Calculated properties

evGW0@r2SCAN run on trigonal IrSF (No. 156), 6 GPa finished: calculated minimum direct energy gap = 3.105 eV
HSEsol run on hexagonal GeC (No. 187), biaxial ε_∥ = -1%, (0001) plane finished: calculated minimum direct energy gap = 2.563 eV
HSE06 run on cubic ZrPtSn (No. 216) finished: calculated minimum direct energy gap = 2.160 eV
DSH run on tetragonal BeCd₃S₄ (No. 121) finished: calculated minimum direct energy gap = 3.181 eV
GW (G₀W₀@r2SCAN) run on monoclinic Rb₂YBiTe₄ (No. 10) finished: calculated minimum direct energy gap = 2.515 eV
DSH run on MgAgAs-type TiPtGe, uniaxial strain ∥ [001]: +2% finished: calculated minimum direct energy gap = 2.387 eV
evGW@r2SCAN run on tetragonal KAlTe₂ (No. 140) finished: calculated minimum direct energy gap = 3.383 eV
HSE06+D3(BJ) run on rhombohedral PtS₂ (No. 166) finished: calculated minimum direct energy gap = 1.681 eV
HSE06 run on RbBe4As3 (P4/mmm), on the lattice of KBe4As3 finished: calculated minimum direct energy gap = 1.441 eV
rVV10 run on hexagonal Li₂Ca₂SbBi (No. 187) finished: calculated minimum direct energy gap = 0.848 eV
r2SCAN0+SOC run on rhombohedral PbB₂SnO₆ (No. 148), uniaxial strain ∥ [0001]: +2% finished: calculated minimum direct energy gap = 6.289 eV
DD-RSH-CAM run on triclinic ZnTlAlSeTe₃ (No. 1) finished: calculated minimum direct energy gap = 1.360 eV